Computed values

With HSE06 on r2SCAN geometries, we obtain for an In atom (bonded to 5 O; 3.80 Å from the defect) at an O vacancy holding one H (charge -1; as H on metal; the missing O was bonded to 1 In, 1 Ga and 2 Zn; nearest metals Ga at 1.7 Å, Zn at 1.9 Å, In at 2.4 Å, Zn at 2.5 Å and Ga at 3.5 Å) in amorphous InGaZnO4 (cooled at 3 K/ps) (remark: such values missed their lab check, which had only other elements; a learned potential made the glass; it may ionize in a larger cell; metals trap two of the electrons, and in HSE06 such forms are almost never as stable as charge +1) a ¹¹⁵In quadrupolar coupling constant C_Q of -243 MHz.
Calculations on an In atom (bonded to 5 O; 3.90 Å from the defect) at interstitial H (charge +1; as a hydroxyl; nearest metals Zn at 2.3 Å, In at 2.6 Å, In at 2.7 Å, In at 2.8 Å and In at 2.8 Å) in amorphous In-Zn-O with In:Zn = 2:1 with HSE06 on r2SCAN geometries (remark: such values missed their lab check, which had only other elements; a learned potential made the glass) yield a ¹¹⁵In quadrupolar coupling constant C_Q of -278 MHz.
With HSE06 on r2SCAN geometries, we obtain for an In atom (bonded to 6 O; 3.63 Å from the defect) at interstitial H (charge -1; as H on metal; nearest metals Zn at 1.7 Å, Zn at 1.7 Å, Zn at 1.8 Å, Zn at 2.8 Å and In at 3.2 Å) in amorphous In-Zn-O with In:Zn = 1:2 (remark: such values missed their lab check, which had only other elements; a learned potential made the glass; it may ionize in a larger cell; usually not the lowest form at this charge) a ¹¹⁵In quadrupolar coupling constant C_Q of 319 MHz.
With HSE06 on r2SCAN geometries, we obtain for an In atom (bonded to 5 O; to 6 O without the defect; 3.92 Å from the defect) at interstitial H (charge -1; as H on metal; nearest metals Ga at 1.6 Å, Zn at 2.1 Å, Zn at 3.0 Å, In at 3.2 Å and Zn at 3.3 Å) in amorphous 1:1:2 indium-gallium-zinc oxide (remark: such values missed their lab check, which had only other elements; a learned potential made the glass; usually not the lowest form at this charge; includes a lasting rearrangement of the glass) a ¹¹⁵In quadrupolar coupling constant C_Q of 328 MHz.
With HSE06 on r2SCAN geometries, we obtain for an In atom (neighbours O at 2.12, 2.16, 2.16 and 2.18 Å; H at 1.75 Å; nearest metal Ga at 3.24 Å; 1.75 Å from the defect) at interstitial H (charge -1; as H on metal; nearest metals In at 1.7 Å, Ga at 2.5 Å, Ga at 2.6 Å, Zn at 3.2 Å and Ga at 3.3 Å) in amorphous 2:2:1 indium-gallium-zinc oxide (remark: such values missed their lab check, which had only other elements; a learned potential made the glass; usually not the lowest form at this charge; includes a lasting rearrangement of the glass) a ¹¹⁵In quadrupolar coupling constant C_Q of -398 MHz and an EFG asymmetry parameter η of 0.36.
With HSE06 on r2SCAN geometries, we obtain for an In atom (bonded to 4 O and 1 H; to 6 O without the defect; 1.84 Å from the defect) at interstitial H (charge -1; as H on metal; nearest metals Zn at 1.7 Å, In at 1.8 Å, Zn at 2.6 Å, Zn at 3.1 Å and Ga at 3.2 Å) in amorphous 5:1:3 indium-gallium-zinc oxide (remark: such values missed their lab check, which had only other elements; a learned potential made the glass; usually not the lowest form at this charge) a ¹¹⁵In quadrupolar coupling constant C_Q of 115 MHz.
With HSE06 on r2SCAN geometries, we obtain for an In atom (bonded to 6 O; 2.65 Å from the defect) at an O vacancy holding two H (charge +2; as one H on metal and a hydroxyl; the missing O was bonded to 4 In; nearest metals In at 2.1 Å, In at 2.2 Å, In at 2.3 Å, In at 2.3 Å and In at 3.4 Å) in amorphous 10:1:1 indium-gallium-zinc oxide (remark: such values missed their lab check, which had only other elements; a learned potential made the glass) a ¹¹⁵In quadrupolar coupling constant C_Q of 205 MHz.
With LAK on r2SCAN geometries, we obtain for an In atom (bonded to 5 O; 3.55 Å from the defect) at interstitial H (charge -1; as a hydroxyl; nearest metals Zn at 2.5 Å, In at 2.8 Å, In at 2.8 Å, Ga at 3.0 Å and Ga at 3.1 Å) in amorphous In-Ga-Zn oxide (In:Ga:Zn = 4:1:1) (remark: such values missed their lab check, which had only other elements; a learned potential made the glass; it may ionize in a larger cell; metals trap two of the electrons, and in HSE06 such forms are almost never as stable as charge +1) a ¹¹⁵In quadrupolar coupling constant C_Q of -231 MHz.